Computed values

Within PBE, BaCaAl2Ga6 (C222) (remark: doubtful) is found to have a mixing energy relative to BaCaAl8 and BaCaGa8 in the Cmmm structure of -8.612 meV per atom.